Simulation summary

Within r²SCAN, InPd2Se3 [P-3m1] is found to have a plasma energy in r2SCAN of 3.03 eV, a resistivity at 300 K of a square wire 8 nm wide in r2SCAN of 82.5 μΩ cm, a phonon-limited resistivity at 77 K by Ziman's formula in r2SCAN of 12.07 μΩ cm, a Drude lifetime of the electrons at 300 K in r2SCAN of 8.6 fs, a rise of the phonon-limited resistivity with temperature at 300 K in r2SCAN of 0.349 % per K and a ratio of the highest to the lowest resistivity by direction in r2SCAN of 1.46.
PmHCl2 [R3m] was studied in the Bethe-Salpeter equation (on r2SCAN's bands), where its binding energy of the lowest singlet exciton by the Bethe-Salpeter equation equals 0.716 eV, its height of the lowest singlet exciton above the lowest triplet equals 242.4 meV, its best-polarised oscillator strength of the first bright exciton equals 12.3 per nm³, its total oscillator strength of the first bright exciton equals 8.23 per nm³, its separation of the lowest singlet from the first that isn't dark equals 0.000 meV and its height of the first bright exciton above the lowest singlet equals 0.000 meV.